Simulation summary

crystal & symmetry & system & functional & remark & electron effective mass [m₀] \\
\hline
Ba$_{3}$HfO$_{9}$Ti$_{2}$ & P4/mmm & +2% uniaxial strain parallel to [001] & rSCAN & - & 0.71 \\
BaN$_{8}$Si$_{6}$ & Imm2 & +1% (100) biaxial strain, out-of-plane dimension fixed & r²SCAN & - & 1.04 \\
N$_{4}$PbSi$_{2}$ & I$\bar{4}$2d & - & GFN1-xTB (tight binding) & - & 0.56 \\
ordered Cd$_{0.25}$Zn$_{0.75}$S$_{0.75}$Se$_{0.25}$ & Pm & - & WC & - & 0.13 \\
B$_{2}$N$_{3}$Sc & C2/m & - & r2SCAN+rVV10 & doubtful: the cells may differ in a second way, such as a distortion that only some of them made, so their differences needn't come from the stated change & 0.99 \\
GeO$_{8}$Ti$_{3}$ & Cm & -3% biaxial strain parallel to (100) & revPBE & doubtful & 0.97 \\
ordered In$_{0.5}$GaAl$_{0.5}$O$_{3}$ & Cm & 6 GPa & LDA & - & 0.23 \\
Na2PNO6 & Pm & - & PBEsol & - & 1.01 \\
sulfur dioxide & P4$_{1}$2$_{1}$2 & - & PBEsol & - & 5.77 \\
ordered Ba$_{0.5}$Sr$_{0.5}$TiO$_{3}$ & P4/mmm & - & PBEsol & - & 0.56 \\
ordered In$_{0.5}$Ga$_{0.5}$S & - & freestanding sheet, lattice parameters set to InGaSe$_{2}$ values & LDA & - & 0.20 \\
β-tin nitride & P6$_{3}$/m & - & r²SCAN & - & 0.11 \\
Ga$_{5}$InN$_{6}$ & P3m1 & +0.5% biaxial strain parallel to (0001) & PBE & - & 0.11 \\
Ba$_{3}$Sn$_{2}$ & P4$_{3}$2$_{1}$2 & -1% uniaxial strain parallel to [001] & LDA & doubtful: the k-points may have missed a band edge, or a crossing of bands & 1.03 \\
silver bifluoride & R$\bar{3}$m & - & PW91 & - & 0.56 \\
CrO$_{6}$Te & Pm & - & PBE & - & 0.97 \\
BiSbSe4 & Cmcm & - & PBE+D3(BJ) & doubtful: the gap is so narrow that the bands may be inverted & 1.01 \\
ordered CsPbBr$_{1.5}$I$_{1.5}$ & Pmmm & 2 GPa & PBE & - & 0.12 \\
ordered YGa$_{0.5}$Al$_{0.5}$O$_{3}$ & Cm & - & PBEsol & - & 0.44 \\
ordered Sn$_{0.5}$Si$_{0.5}$O$_{2}$ & P6$_{3}$mc & lattice parameters set to SiGeO$_{4}$ values & PBEsol & - & 0.58 \\
Zr2GeSiO8 & I-4 & +2% biaxial strain in the (100) plane & PBEsol & - & 1.35 \\
AlB3N4 & Pmm2 & at 4 GPa & GFN1-xTB (tight binding) & - & 1.08 \\
BiLiO$_{6}$Ti$_{2}$ & R3 & +3% (0001) biaxial strain, out-of-plane dimension fixed & PBEsol & - & 0.96 \\
ordered Mg$_{0.2}$Cd$_{0.6}$Zn$_{0.2}$Te & Cm & -1% biaxial strain parallel to (001) & r²SCAN & - & 0.12 \\